DFT results

Calculations on rhombohedral CuPtSrZn [R3m] with DFT (PBEsol) yield a density of electronic states g(E) within roughly 0.2 eV on either side of the Fermi level of 0.387 states/eV per atom and an average band velocity magnitude at E_F of 6.139 10⁵ m/s.